DFT results

LAK on r2SCAN geometries predicts that an In atom (neighbours O at 2.02, 2.07, 2.12, 2.19 and 2.35 Å; nearest metal Zn at 3.11 Å; 3.92 Å from the defect) at an O vacancy (charge +1; the missing O was bonded to 1 In, 2 Ga and 1 Zn; nearest metals Ga at 1.9 Å, Ga at 2.1 Å, In at 2.3 Å, Zn at 2.5 Å and Ga at 2.9 Å) in a-InGaZnO<sub>4</sub> (low density, 4.75 g/cc) (remark: not checked against measurements; a learned potential made the glass; the isotropic part lacks core polarization; this form is never the stable one in HSE06) has an A<sub>iso</sub>(¹¹⁵In) of 124 MHz, a principal ¹¹⁵In hyperfine coupling constant of least magnitude of 122 MHz, a ¹¹⁵In A-tensor principal value (middle by absolute value) of 123 MHz and a strongest principal hyperfine coupling to the indium-115 nucleus of 126 MHz.
LAK on r2SCAN geometries predicts that an In atom (neighbours O at 2.07, 2.10, 2.10, 2.29, 2.32 and 2.55 Å; nearest metal Ga at 3.18 Å; 4.02 Å from the defect) at an O vacancy (charge +1; the missing O was bonded to 3 Ga; nearest metals Ga at 1.8 Å, Ga at 2.0 Å, Ga at 2.5 Å, In at 3.4 Å and Ga at 3.9 Å) in amorphous indium-gallium oxide (1:1 In:Ga) (remark: not checked against measurements; a learned potential made the glass; it may ionize in a larger cell; the isotropic part lacks core polarization; this form is never the stable one in HSE06) has an A<sub>iso</sub>(¹¹⁵In) of 140 MHz, a principal ¹¹⁵In hyperfine coupling constant of least magnitude of 135 MHz, a ¹¹⁵In A-tensor principal value (middle by absolute value) of 135 MHz and a strongest principal hyperfine coupling to the indium-115 nucleus of 150 MHz.
HSE06 on r2SCAN geometries gives an In atom (neighbours O at 2.11, 2.15, 2.15 and 2.24 Å; nearest metal Ga at 3.08 Å; 2.11 Å from the defect) with the most spin in its sphere at an O vacancy (charge +1; the missing O was bonded to 1 In and 3 Ga; nearest metals Ga at 2.1 Å, In at 2.1 Å, Ga at 2.2 Å, Ga at 2.4 Å and Ga at 3.2 Å) in amorphous indium-gallium oxide (1:2 In:Ga) (remark: not checked against measurements; a learned potential made the glass; it may ionize in a larger cell; this method's Ga and In couplings were 30 to 70% too small in two measured radicals; the isotropic part lacks core polarization; this form is never the stable one in HSE06) an A<sub>iso</sub>(¹¹⁵In) of 4387 MHz, a principal ¹¹⁵In hyperfine coupling constant of least magnitude of 4313 MHz, a ¹¹⁵In A-tensor principal value (middle by absolute value) of 4314 MHz and a strongest principal hyperfine coupling to the indium-115 nucleus of 4535 MHz.
r²SCAN gives an In atom (neighbours O at 2.05, 2.12, 2.18 and 2.19 Å; H at 1.72 Å; nearest metal In at 3.02 Å; 1.72 Å from the defect) at an O vacancy holding one H (charge 0; as H on metal; the missing O was bonded to 3 In and 1 Ga; nearest metals Ga at 1.6 Å, In at 2.3 Å, In at 2.5 Å, In at 3.6 Å and Ga at 3.8 Å) in amorphous In-Ga-Zn-O (In:Ga:Zn = 3:1:1) (remark: not checked against measurements; a learned potential made the glass; it may ionize in a larger cell; this method's Ga and In couplings were 30 to 70% too small in two measured radicals; the isotropic part lacks core polarization; this form is never the stable one in HSE06) an A<sub>iso</sub>(¹¹⁵In) of -126 MHz, a principal ¹¹⁵In hyperfine coupling constant of least magnitude of -112 MHz, a ¹¹⁵In A-tensor principal value (middle by absolute value) of -131 MHz and a strongest principal hyperfine coupling to the indium-115 nucleus of -136 MHz.
r²SCAN predicts that an In atom (neighbours O at 2.09, 2.12, 2.16, 2.18, 2.19 and 2.21 Å; nearest metal Ga at 2.92 Å; 3.28 Å from the defect) at interstitial H (charge 0; as H on metal; nearest metals Zn at 1.8 Å, Ga at 2.2 Å, In at 3.2 Å, In at 3.3 Å and Ga at 3.3 Å) in amorphous In-Ga-Zn-O (In:Ga:Zn = 1:2:1) (remark: a learned potential made the glass; the structure isn't a minimum in HSE06; this method's Ga and In couplings were 30 to 70% too small in two measured radicals; the isotropic part lacks core polarization; this form is never the stable one in HSE06) has an A<sub>iso</sub>(¹¹⁵In) of -33.9 MHz, a principal ¹¹⁵In hyperfine coupling constant of least magnitude of -32.7 MHz, a ¹¹⁵In A-tensor principal value (middle by absolute value) of -34.0 MHz and a strongest principal hyperfine coupling to the indium-115 nucleus of -35.0 MHz.
LAK on r2SCAN geometries predicts that an In atom (neighbours O at 2.06, 2.09, 2.15, 2.15 and 2.30 Å; nearest metal In at 3.38 Å; 4.75 Å from the defect) at an O vacancy (charge +1; the missing O was bonded to 3 In; nearest metals In at 1.5 Å, In at 1.9 Å, In at 3.4 Å, Zn at 3.5 Å and In at 3.5 Å) in amorphous indium-zinc oxide (2:1 In:Zn) (remark: not checked against measurements; a learned potential made the glass; it may ionize in a larger cell; the isotropic part lacks core polarization; this form is never the stable one in HSE06) has an A<sub>iso</sub>(¹¹⁵In) of 137 MHz, a principal ¹¹⁵In hyperfine coupling constant of least magnitude of 134 MHz, a ¹¹⁵In A-tensor principal value (middle by absolute value) of 134 MHz and a strongest principal hyperfine coupling to the indium-115 nucleus of 143 MHz.
LAK on r2SCAN geometries predicts that an In atom (neighbours O at 2.09, 2.12, 2.18, 2.19 and 2.26 Å; nearest metal Ga at 3.09 Å; 4.0 Å from the defect) at an O vacancy (charge +1; the missing O was bonded to 1 In, 2 Ga and 1 Zn; nearest metals Ga at 1.8 Å, Ga at 2.3 Å, In at 2.3 Å, Zn at 2.8 Å and Ga at 3.4 Å) in amorphous In-Ga-Zn-O (In:Ga:Zn = 2:3:1) (remark: not checked against measurements; a learned potential made the glass; the isotropic part lacks core polarization; this form is never the stable one in HSE06) has an A<sub>iso</sub>(¹¹⁵In) of 36.5 MHz, a principal ¹¹⁵In hyperfine coupling constant of least magnitude of 36.1 MHz, a ¹¹⁵In A-tensor principal value (middle by absolute value) of 36.4 MHz and a strongest principal hyperfine coupling to the indium-115 nucleus of 37.1 MHz.
HSE06 on r2SCAN geometries predicts that an In atom (neighbours O at 2.04, 2.05, 2.16, 2.33, 2.40 and 2.56 Å; nearest metal Ga at 2.96 Å; 2.49 Å from the defect) at interstitial H (charge 0; as H on metal; nearest metals Zn at 1.7 Å, In at 2.3 Å, In at 2.5 Å, In at 3.1 Å and Zn at 3.2 Å) in amorphous In-Ga-Zn-O (In:Ga:Zn = 5:1:6) (remark: a learned potential made the glass; the structure isn't a minimum in HSE06; this method's Ga and In couplings were 30 to 70% too small in two measured radicals; the isotropic part lacks core polarization; this form is never the stable one in HSE06) has an A<sub>iso</sub>(¹¹⁵In) of -82.4 MHz, a principal ¹¹⁵In hyperfine coupling constant of least magnitude of -81.0 MHz, a ¹¹⁵In A-tensor principal value (middle by absolute value) of -82.4 MHz and a strongest principal hyperfine coupling to the indium-115 nucleus of -83.9 MHz.
r²SCAN predicts that an In atom (neighbours O at 2.08, 2.12, 2.15 and 2.28 Å; nearest metal Ga at 3.06 Å; 1.82 Å from the defect) with the most spin in its sphere at an O vacancy (charge +1; the missing O was bonded to 3 In; nearest metals In at 1.8 Å, In at 2.1 Å, In at 2.3 Å, In at 3.1 Å and Ga at 3.3 Å) in amorphous In-Ga-Zn-O (In:Ga:Zn = 2:1:1) (remark: not checked against measurements; a learned potential made the glass; it may ionize in a larger cell; this method's Ga and In couplings were 30 to 70% too small in two measured radicals; the isotropic part lacks core polarization; this form is never the stable one in HSE06) has an A<sub>iso</sub>(¹¹⁵In) of 3151 MHz, a principal ¹¹⁵In hyperfine coupling constant of least magnitude of 3087 MHz, a ¹¹⁵In A-tensor principal value (middle by absolute value) of 3089 MHz and a strongest principal hyperfine coupling to the indium-115 nucleus of 3277 MHz.